{"compound": "OsLaRa2O6", "space_group": "Fm-3m", "system": "+3% isotropic strain within the (001) plane", "method": "r²SCAN+rVV10", "maximum site-projected spin moment [μB]": 2.155, "median energy of optical excitations [eV]": 7.211}
{"compound": "PuF3", "space_group": "P63/mmc", "system": "+2.4% uniaxial strain along [11-20], other dimensions held", "method": "HSE06 hybrid DFT", "maximum site-projected spin moment [μB]": 4.454}